Computed values

[HSE06] Mg₂GeHfO₆ (space group R3), Al_Hf, 1 in 4: theoretical widest band gap in the vicinity of the Fermi level = 5.274 eV, theoretical HOMO-LUMO gap = 0.319 eV, cell spin magnetic moment = 1 μB, highest spin magnetic moment among all atomic sites = 0.172 μB